With PET-OMat-S (machine-learned potential), we obtain for GdYP2 in R-3m a stiffness matrix element C44 of 65.51 GPa, a ν_H of 0.234, a polycrystalline longitudinal sound velocity of 5.176 km s⁻¹, an isotropic aggregate V_S of 3.049 km s⁻¹ and a Debye temperature from elastic constants of 352.6 K.

With GFN1-xTB (tight binding), we obtain for β-silicon carbide a stiffness matrix element C44 of 176.9 GPa, a ν_H of 0.226, a Vickers hardness (empirical model) of 20.74 GPa, a polycrystalline longitudinal sound velocity of 11.46 km s⁻¹, an isotropic aggregate V_S of 6.819 km s⁻¹ and a Debye temperature from elastic constants of 1002 K. Measurements on SiC (F-43m) find a C44 of 250 GPa (3C), a Poisson's ratio of 0.19 (β), a microindentation hardness of 2500 kgf/mm², or 24.52 GPa (β, cubic), a longitudinal speed of sound of 11.2 km/s (cubic) and a Debye temperature of 1200 K (3C). Measurements on SiC (phase not stated) find a transverse speed of sound of 7220 m/s (ceramic, sintered plate, average of nine points, ultrasonic pulse-echo).

Calculations on bcc tungsten with DFT-PBEsol yield a stiffness matrix element C44 of 149.1 GPa. In experiments on it, the C44 is 160.83 GPa (cubic, single crystal, 297 K).

Calculations on MgZn4S5 in R3m with MACE-MPA-0+D3(BJ) (machine-learned potential) yield a stiffness matrix element C44 of 20.66 GPa.

With MACE-MPA-0 (machine-learned potential), we obtain for Ba3ZrNb2O9 in P4/mmm a stiffness matrix element C44 of 61.86 GPa, a ν_H of 0.289, a polycrystalline longitudinal sound velocity of 6.372 km s⁻¹, an isotropic aggregate V_S of 3.471 km s⁻¹ and a Debye temperature from elastic constants of 470.7 K.

Calculations on mercury zinc sulfide (HgZnS2) in #156 with Stillinger-Weber (force field) yield a stiffness matrix element C44 of 22.89 GPa.

With DFT (LDA), we obtain for InGaAsSb in #160 (remark: doubtful) a stiffness matrix element C44 of 26.66 GPa, a ν_H of 0.278, a Vickers hardness (empirical model) of 4.525 GPa, a polycrystalline longitudinal sound velocity of 4.131 km s⁻¹, an isotropic aggregate V_S of 2.291 km s⁻¹ and a Debye temperature from elastic constants of 251.0 K.

With SevenNet-l3i5 (machine-learned potential), we obtain for Ba2ScBiO6 in P4/mmm a stiffness matrix element C44 of 63.79 GPa.

Calculations on Hf3Zr2Si4N in #160 with SevenNet-l3i5 (machine-learned potential) (remark: doubtful: it relaxed to a cell whose proportions differ from the given one's by over 8%) yield a stiffness matrix element C44 of 94.57 GPa, a ν_H of 0.354, a polycrystalline longitudinal sound velocity of 5.259 km s⁻¹, an isotropic aggregate V_S of 2.501 km s⁻¹ and a Debye temperature from elastic constants of 322.5 K.

With PET-OMAD-S (machine-learned potential), we obtain for scandium aluminum nitride (Sc4AlN5) in #166 a stiffness matrix element C44 of 144.8 GPa, a ν_H of 0.203, a polycrystalline longitudinal sound velocity of 9.751 km s⁻¹, an isotropic aggregate V_S of 5.953 km s⁻¹ and a Debye temperature from elastic constants of 892.2 K.

With DFT-PBE, we obtain for lead tin selenide (PbSnSe2) in #166 a stiffness matrix element C44 of 41.94 GPa, a ν_H of 0.248, a polycrystalline longitudinal sound velocity of 3.498 km s⁻¹, an isotropic aggregate V_S of 2.025 km s⁻¹ and a Debye temperature from elastic constants of 217.9 K.

Calculations on Fe4PtNi3 intermetallic in #123 with PET-OMat-S (machine-learned potential) yield a stiffness matrix element C44 of 119.9 GPa, a ν_H of 0.279, a polycrystalline longitudinal sound velocity of 5.247 km s⁻¹, an isotropic aggregate V_S of 2.903 km s⁻¹ and a Debye temperature from elastic constants of 421.6 K.